Task: estimate the rev-vdW-DF2 result for an ordered monolayer of the sulfonic acid C8H18O3S (R-SO3H → RSO3* + H*, R = octyl, H* on a surface anion) on adsorbate-free hexagonal-phase La2O3(0001) (4.99 molecules per nm², 2 per cell) (remark: not checked against measurements; includes a rearrangement of the surface).
Answer: SAM formation energy per molecule vs the unfunctionalized surface and gas-phase precursor (negative if exothermic) -2.43 eV and areal reaction energy ΔE/A (uncoated surface and gas as reference, ΔE < 0 favorable) -12.1 eV/nm²

Task: estimate the HSE06 result for Mo on Cd's site in zinc-blende CdTe in F-43m.
Answer: PL band width W(300 K) for hole capture by the 0 state 0.28 eV

Task: estimate the optB88-vdW//rev-vdW-DF2 result for the cleavage of SiH3N(CH3)2* into SiH2N(CH3)2* and H* on the (100) face of Co/Si-terminated CoSi predosed with 2.6 acac per square nanometre (1.56 nm² cell, acac: acetylacetonate) (remark: the same calculation in rev-vdW-DF2 missed its lab check on clean surfaces' barriers; it binds differently on the clean surface; the clean surface's cell may differ in width).
Answer: ΔE_a,app (covered − clean), with gas-phase reference states 1.56 eV

Task: estimate the RPBE result for phosphorus at the Σ13 (510)[001] symmetric tilt boundary of face-centered cubic Cu (one solute atom per 0.98 nm²) (remark: only its sign in r2SCAN was checked against measurements).
Answer: Rice-Wang change in cleavage work per impurity atom (negative when embrittling), impurity left in place on cleavage -0.62 eV

Q: What does HSE06+D3(BJ)//r2SCAN+rVV10 give for one Ge adatom on a diamond(111) surface whose top C atoms each carry one H (remark: not checked against measurements)?
A: The atomic adsorption energy with respect to the isolated atom (negative means binding) is -0.528 eV.

Task: estimate the r2SCAN result for a Ga atom (bonded to 4 O; to 5 O without the defect; 2.67 Å from the defect) at interstitial H (charge +1; as a hydroxyl; nearest metals Ga at 2.3 Å, Ga at 2.4 Å, Ga at 2.7 Å, Ga at 2.7 Å and Ga at 3.0 Å) in amorphous Ga2O3 (remark: such values missed their lab check; a learned potential made the glass).
Answer: C_Q(⁷¹Ga) 22.9 MHz and quadrupolar asymmetry parameter η_Q 0.39

Q: What does RPBE on PBEsol geometries give for Ti substituting for W at a ⟨100⟩ edge dislocation in tungsten in Im-3m, No. 229 (Burgers vector ⟨100⟩, line along ⟨011⟩, glide plane (011), one defect per 8.9 Å of line) (remark: the same calculation in r2SCAN missed its lab check)?
A: The E_b to the dislocation, positive if attractive is 0.25 eV.

Q: What does r2SCAN give for Zr migration by the vacancy mechanism in Ta in Im-3m (path: the lowest for long-range travel, on Ta's site, paired with a vacancy of Ta) (remark: the same calculation in PBEsol missed its lab check)?
A: The pressure derivative of the migration barrier, dE_m/dP is 0.6 Å^3, the dE_m/dε for in-plane biaxial strain, (110) plane (ε > 0 in tension, min. over orientations) is -20 meV/%, the maximum ∂E_m/∂ε_biax over orientations, (110) plane, tensile strain positive is 27 meV/%, the lower limit over orientations of the slope of hopping barrier versus tensile strain, uniaxial loading along [100] is -9 meV/% and the highest change in migration barrier per unit tensile strain over all orientations, uniaxial stress along [100] is 12 meV/%.

Q: What does r2SCAN+rVV10 on rev-vdW-DF2 geometries give for an ordered monolayer of the thiol C6H5F9S (R-SH → RS* + H*, R = 1H,1H,2H,2H-perfluorohexyl, H* on a surface anion) on bare monoclinic HfO2(001) (1.9 molecules per nm², 1 per cell) (remark: not checked against measurements; the surface may rebuild to a lower form; includes a rearrangement of the surface)?
A: The SAM formation energy per molecule vs the unfunctionalized surface and gas-phase precursor (negative if exothermic) is -2.69 eV.

Q: What does r2SCAN+rVV10 give for WF6 adsorbed on low-cristobalite SiO2(101) with a surface OCH3 density of 4.9 nm⁻² (coverage 0.61 per nm², intact)?
A: The shortest adsorbate-surface W(ads)···O(surf) contact (non-bonded) is 3.62 Å and the largest change in tungsten-fluorine bond length on adsorption is -0.009 Å.

Task: estimate the HSE06 on r2SCAN geometries result for a Ga atom (neighbours O at 1.79, 1.84, 1.84 and 1.89 Å; nearest metal Ga at 3.00 Å; 3.64 Å from the defect) at an O vacancy (charge +2; the missing O was bonded to 1 Ga and 3 Zn; nearest metals Zn at 1.7 Å, Ga at 2.3 Å, Ga at 2.6 Å, Zn at 2.8 Å and Zn at 2.8 Å) in amorphous In-Ga-Zn oxide (In:Ga:Zn = 1:3:6) (remark: such values missed their lab check; a learned potential made the glass; includes a lasting rearrangement of the glass).
Answer: C_Q(⁷¹Ga) 16.5 MHz and quadrupolar asymmetry parameter η_Q 0.22

Task: estimate the ωB97M-V/SMD//B3LYP-D4 result for the Ga(NH2)2(NH3)-NHGa(NH2)2(NH3) + H2O2(aq) Ga-N bond-cleavage step without O-O scission, on a cluster model of GaN (3 further explicit waters, etchant at 1 mol/L, a path on which the metal first binds the new group) (remark: this method missed its lab check; the change with temperature is unreliable; the metal has fewer neighbors than in many solids, so may react far more easily than its film; the metal may hold too few waters; ωB97M-V's barriers on metals are below measured ones; forms with a further bridge, which can be much lower, were left out).
Answer: Gibbs energy of activation at 80 °C taken as the largest increase from the reactants or any preceding minimum 45.6 kJ/mol and common logarithm of the transition-state theory (TST) rate per bond per second in 1 molar etchant at 80 °C 6.1